When a single In adatom on clean NiAl(110) is calculated with transition-state theory on rev-vdW-DF2 with r2SCAN+rVV10's prefactor (remark: the same calculation in r2SCAN+rVV10 missed its lab check on barriers), the k_hop,2 per path, second-easiest direction (T = 25 °C) is 5.8e+06 s⁻¹, the k_hop,2 per path, second-easiest direction (T = 100 °C) is 6.7e+07 s⁻¹, the k_hop,2 per path, second-easiest direction (T = 250 °C) is 1.1e+09 s⁻¹ and the k_hop,2 per path, second-easiest direction (T = 400 °C) is 5.1e+09 s⁻¹.
We ran transition-state theory on r2SCAN+rVV10 on one Ag atom adsorbed on clean p(2×2)-reconstructed Si(100) with asymmetric dimers (remark: this method missed its lab check on barriers; a lower route may have been missed) and found that its k_hop,2 per path, second-easiest direction (T = 25 °C) is 4.7 s⁻¹, its k_hop,2 per path, second-easiest direction (T = 100 °C) is 1200 s⁻¹, its k_hop,2 per path, second-easiest direction (T = 250 °C) is 650000 s⁻¹ and its k_hop,2 per path, second-easiest direction (T = 400 °C) is 2.1e+07 s⁻¹.
When a silicon adatom on aluminum (110) is calculated with transition-state theory on r2SCAN+rVV10 (remark: this method missed its lab check on barriers), the k_hop,2 per path, second-easiest direction (T = 25 °C) is 2.6e-05 s⁻¹, the k_hop,2 per path, second-easiest direction (T = 100 °C) is 0.072 s⁻¹, the k_hop,2 per path, second-easiest direction (T = 250 °C) is 590 s⁻¹ and the k_hop,2 per path, second-easiest direction (T = 400 °C) is 87000 s⁻¹.
We ran transition-state theory on RPBE with r2SCAN+rVV10's prefactor on a hydrogen adatom on tungsten (100) (remark: the same calculation in r2SCAN+rVV10 missed its lab check on barriers) and found that its k_hop,2 per path, second-easiest direction (T = 25 °C) is 1500 s⁻¹, its k_hop,2 per path, second-easiest direction (T = 100 °C) is 170000 s⁻¹, its k_hop,2 per path, second-easiest direction (T = 250 °C) is 3.9e+07 s⁻¹ and its k_hop,2 per path, second-easiest direction (T = 400 °C) is 8.3e+08 s⁻¹.
When a germanium adatom on molybdenum (211) is calculated with transition-state theory on r2SCAN+rVV10 (remark: this method missed its lab check on barriers; the slab's magnetism may be an artefact), the k_hop,2 per path, second-easiest direction (T = 25 °C) is 1.3e-17 s⁻¹, the k_hop,2 per path, second-easiest direction (T = 100 °C) is 1e-11 s⁻¹, the k_hop,2 per path, second-easiest direction (T = 250 °C) is 5.4e-05 s⁻¹ and the k_hop,2 per path, second-easiest direction (T = 400 °C) is 0.29 s⁻¹.